Computed values

| compound | space group | method | result |
|---|---|---|---|
| MgTiAuZn | F-43m, No. 216 | DFT (r2SCAN) | imaginary part of the interband dielectric function at 3 eV 9.0; imaginary part of the interband dielectric function at 5 eV 11 |
| LaPd2P2 | P4/nmm | DFT (r2SCAN) | imaginary part of the interband dielectric function at 3 eV 12; imaginary part of the interband dielectric function at 5 eV 6.9 |
| La2Pd2Pt6Sb | Amm2, No. 38 | DFT (r2SCAN) | imaginary part of the interband dielectric function at 0.5 eV 54; imaginary part of the interband dielectric function at 0.75 eV 46; imaginary part of the interband dielectric function at 1 eV 39; imaginary part of the interband dielectric function at 1.25 eV 38; imaginary part of the interband dielectric function at 1.5 eV 31; imaginary part of the interband dielectric function at 2 eV 20 |
| La2Pt4Ga3Sb | P-4m2, No. 115 | DFT (r2SCAN) | imaginary part of the interband dielectric function at 0.5 eV 67; imaginary part of the interband dielectric function at 0.75 eV 58; imaginary part of the interband dielectric function at 1 eV 39; imaginary part of the interband dielectric function at 1.25 eV 26; imaginary part of the interband dielectric function at 1.5 eV 21; imaginary part of the interband dielectric function at 2 eV 13 |
| IrPt | R-3m, No. 166 | DFT (r2SCAN) | imaginary part of the interband dielectric function at 0.5 eV 168; imaginary part of the interband dielectric function at 0.75 eV 124; imaginary part of the interband dielectric function at 1 eV 89; imaginary part of the interband dielectric function at 1.25 eV 50; imaginary part of the interband dielectric function at 1.5 eV 35; imaginary part of the interband dielectric function at 2 eV 26 |
| LaPdAl3 | Pnma, No. 62 | DFT (r2SCAN) | imaginary part of the interband dielectric function at 3 eV 13; imaginary part of the interband dielectric function at 5 eV 8.5 |
| MgRuIn | Cmcm, No. 63 | DFT (r2SCAN) | imaginary part of the interband dielectric function at 3 eV 12; imaginary part of the interband dielectric function at 5 eV 9.1 |
| Ca4IrSn8 | Pmm2, No. 25 | DFT (r2SCAN) | imaginary part of the interband dielectric function at 0.5 eV 108; imaginary part of the interband dielectric function at 0.75 eV 69; imaginary part of the interband dielectric function at 1 eV 50; imaginary part of the interband dielectric function at 1.25 eV 38; imaginary part of the interband dielectric function at 1.5 eV 26; imaginary part of the interband dielectric function at 2 eV 15 |
| Pt3Au5 | P2/m, No. 10 | DFT (r2SCAN) | imaginary part of the interband dielectric function at 3 eV 8.9; imaginary part of the interband dielectric function at 5 eV 5.8 |
| Sc6RhIn5 | Cmmm, No. 65 | DFT (r2SCAN) | imaginary part of the interband dielectric function at 3 eV 15; imaginary part of the interband dielectric function at 5 eV 10 |
| TaW5 | Cmmm, No. 65 | DFT (r2SCAN) | imaginary part of the interband dielectric function at 3 eV 20; imaginary part of the interband dielectric function at 5 eV 19 |
| Ni3Te2 | Ibam, No. 72 | DFT (r2SCAN) | imaginary part of the interband dielectric function at 0.5 eV 71; imaginary part of the interband dielectric function at 0.75 eV 53; imaginary part of the interband dielectric function at 1 eV 35; imaginary part of the interband dielectric function at 1.25 eV 28; imaginary part of the interband dielectric function at 1.5 eV 23; imaginary part of the interband dielectric function at 2 eV 16 |
| ω-WB2 | - | DFT (r2SCAN) | imaginary part of the interband dielectric function at 0.5 eV 44; imaginary part of the interband dielectric function at 0.75 eV 71; imaginary part of the interband dielectric function at 1 eV 59; imaginary part of the interband dielectric function at 1.25 eV 32; imaginary part of the interband dielectric function at 1.5 eV 22; imaginary part of the interband dielectric function at 2 eV 14 |
| Y4PdSn3 | Pmm2 | DFT (r2SCAN) | imaginary part of the interband dielectric function at 0.5 eV 49; imaginary part of the interband dielectric function at 0.75 eV 42; imaginary part of the interband dielectric function at 1 eV 23; imaginary part of the interband dielectric function at 1.25 eV 20; imaginary part of the interband dielectric function at 1.5 eV 18; imaginary part of the interband dielectric function at 2 eV 13 |
| Mn3Fe | Cmcm, No. 63 | DFT (r2SCAN) | imaginary part of the interband dielectric function at 3 eV 19; imaginary part of the interband dielectric function at 5 eV 7.0 |
| FeIr5Al4 | P4/mmm | DFT (r2SCAN) | imaginary part of the interband dielectric function at 3 eV 16; imaginary part of the interband dielectric function at 5 eV 8.4 |